{"formula": "Bi3RhZrIr3O14", "sg": "C2/m", "xc": "DFT (r2SCAN)", "formation energy [eV atom⁻¹]": -1.41}
{"formula": "tetragonal InMn₃Cs₃AsF₉", "sg": "P4̄2₁m, no. 113", "xc": "DFT (r2SCAN)", "formation energy [eV atom⁻¹]": -2.64}